Calculated properties

Within DFT-HSE06, Sr2Ir2Al7Cd (P2/m) is found to have an E_form of -0.55 eV atom⁻¹. MgZn7O8 (Cm) was studied in PBE0@PBE, where its computed smallest valence-to-conduction band gap at the same k-point equals 3.589 eV. Rh₃Mn₂As (P3̄m1, No. 164) was studied in vdW-DF-C09, where its magnetization M equals 1.58 μB/atom. Within DFT (LDA), Fe₅Si (P3̄m1, No. 164) (+1% biaxial strain in the (0001) plane, other dimensions held) is found to have an average DOS within approximately ±0.2 eV of the Fermi level of 0.984 states/eV per atom, a spin polarization around the Fermi energy of 3.73 % and a highest spin moment of any atom of 2.291 μ_B. Within DFT-HSE06, LiYBaTe₃ (Cmcm, No. 63) is found to have a computed smallest valence-to-conduction band gap at the same k-point of 1.718 eV. Within DFT (LDA), InAg₄ (R3̄m, No. 166) is found to have an average DOS within approximately ±0.2 eV of the Fermi level of 0.271 states/eV per atom. Within rev-vdW-DF2, VMoW₂Te₈ (P3m1, No. 156) is found to have a V/N of 25.4 Å3/atom. Sc5Co4Ga (P4/mmm) was studied in SevenNet-l3i5 (machine-learned potential), where its incompressibility equals 104 GPa. ZnO₂ (P4₂/mnm, No. 136) was studied in DFT-PBEsol, where its average DOS within approximately ±0.2 eV of the Fermi level equals 0.931 states/eV per atom, its G_VRH equals 24.10 GPa, its E_Hill equals 67.72 GPa, its relative total energy (Pa3̄ phase taken as zero) equals 522.4 meV atom⁻¹ and its Poisson's ratio (Voigt–Reuss–Hill average) equals 0.405. Within DFT-r2SCAN, NbCs₃O₄ (Imm2, No. 44) (-1.5% biaxial strain in the (001) plane) is found to have an electron effective mass of 0.55 m_e. Cu₅AgNi₂ (C2/m, No. 12) (+3% uniaxial strain along [001]) was studied in DFT-r2SCAN, where its V/N equals 12.1 Å3/atom. YFe2C2 (I4/mmm) was studied in DFT-r2SCAN (remark: without LO-TO splitting), where its highest phonon wavenumber at q = 0 (without LO–TO splitting) equals 585 cm^-1. SrNa₂Se₂ (P3̄m1, No. 164) was studied in DFT-r2SCAN, where its computed band-gap energy equals 3.05 eV. Within SevenNet-l3i5+D3(BJ) (machine-learned potential), OsBeSi (I4mm, No. 107) is found to have an elastic stiffness c44 of 55.71 GPa, a Poisson's ratio (Voigt–Reuss–Hill average) of 0.379, a polycrystalline longitudinal sound velocity of 5.884 km s⁻¹, a speed of sound (shear waves, polycrystal) of 2.602 km s⁻¹ and an elastic Debye temperature θD of 392.3 K. Sn₆Se₅Te (P3̄m1, No. 164) was studied in DFT-r2SCAN, where its V/N equals 28.0 Å3/atom. Within PBEsol+D3(BJ), cubic perovskite CdKF₃ (on the lattice of RbCdF3) is found to have an absorption edge at α = 10 μm⁻¹ of 5.197 eV, a R(589 nm) of 4.636 %, a n(589 nm) of 1.549, an imaginary refractive index (589 nm) of 0.000, a n(193 nm) of 1.695 and an imaginary refractive index (193 nm) of 0.504. Experimentally, unstrained CdKF3 (Pnma) has a refractive index of 1.46 (at 589 nm). SrCaZnS3 (Cmcm) was studied in DFT (LDA), where its computed smallest valence-to-conduction band gap at the same k-point equals 2.385 eV. NiAg2Cu2Ir2 (P1) (P1 order with 46% unlike pairs) was studied in HSE12s, where its computed band-gap energy equals 0.00 eV. ZrScCu (P4/nmm) was studied in SevenNet-l3i5 (machine-learned potential), where its lowest ω_opt(Γ) (< 0 if imaginary) equals 75.64 cm^-1. Pt₃Fe (I4/mmm, No. 139) was studied in DFT-PBEsol, where its mass per unit volume equals 18.59 g/cc, its ⟨dNN⟩ equals 2.725 Å, its cell length a equals 3.856 Å, its unit-cell parameter c equals 7.703 Å and its mean distance between the platinum site and the 12 closest atoms equals 2.725 Å. As measured, Pt3Fe (isoferroplatinum, Pm-3m) has a density of 18.42 g/cm³ (calculated from X-ray cell). Within r²SCAN+rVV10, CdCa₃O₄ (Pmmm, No. 47) is found to have a computed smallest valence-to-conduction band gap at the same k-point of 3.164 eV. NiZrGe (Pnma, No. 62) (-1% uniaxial strain along [010]) was studied in DFT-r2SCAN, where its average DOS within approximately ±0.4 eV of the Fermi level equals 0.418 states/eV per atom, its strain-induced change in total energy equals 0.887 meV atom⁻¹ and its σ (uniaxial, tension positive) equals -1.839 GPa. Within DFT-r2SCAN, NaGaAsH (P63mc) (on the lattice of NaGaPH) is found to have a median ħω of optical transitions of 4.844 eV. Within DFT-PBEsol, Cr₂VTi₂N₅ (R3m, No. 160) (remark: doubtful) is found to have an average DOS within approximately ±0.2 eV of the Fermi level of 0.447 states/eV per atom. WSi (P2₁3, No. 198) was studied in MS2, where its computed band-gap energy equals 0.00 eV. Within rSCAN, AlRuIn₂O₆ (R3̄, No. 148) is found to have a magnetization M of 0.10 μB/atom. Within M06-SX, In₂Au₄Ca (I4/mmm, No. 139) is found to have an average DOS within approximately ±0.2 eV of the Fermi level of 0.236 states/eV per atom. Within PET-OMat-S (machine-learned potential), SnPbMg₂S₄ (P2/m, No. 10) is found to have an E_form of -0.90 eV atom⁻¹. Within HSE06+D3(BJ), ZrHfSe₆ (Pm, No. 6) (on the lattice of HfZrS6) is found to have a computed band-gap energy of 0.00 eV. Ag₂NaRbTe₂ (P3̄m1, No. 164) was studied in r²SCAN+rVV10, where its computed band-gap energy equals 0.84 eV. Ge₂ZnO₂Cl₂ (C2/m, No. 12) was studied in mBJ, where its electron effective mass equals 0.71 m_e. C4H12I2CuN20 (P4nc) was studied in HISS, where its computed band-gap energy equals 3.44 eV.